DFT results

| Formula | Symmetry | Functional | ⟨d_NN⟩ (V site, 6-fold coordination) [Å] |
|---|---|---|---|
| monoclinic ordered VS1.5Se0.5 | #6 | r²SCAN+D3(BJ) | 2.386 |
| monoclinic VW2C3 | #8 | r²SCAN | 2.163 |
| monoclinic VTa2N3 | #8 | r²SCAN | 2.165 |
| Li3VO4 | C2/m | HSE | 1.874 |
| monoclinic Cu2VYTe4 | #10 | r²SCAN | 2.879 |